According to RPBE//rev-vdW-DF2, the reaction CH2CCCHCHC* + O* → CHCCCHCHC* + OH* on the Ir(211) surface (remark: not checked against measurements) has a reaction energy (each species adsorbed separately) of -0.09 eV.
At the r²SCAN+rVV10 level, wurtzite GaN doped with Zr (18.8% of cation sites), charge-compensated by cation vacancies (6.25% of cation sites) (zero external stress, single Ga36Zr9N48 SQS cell, concerted ferroelectric switching via layered hexagonal geometry) (remark: includes an atom's hop to another site) shows a volume per cation site (at the transition state) of 23.41 Å³, a c/a ratio (at the transition state) of 1.403 and a calculated band gap (at the transition state) of 1.78 eV.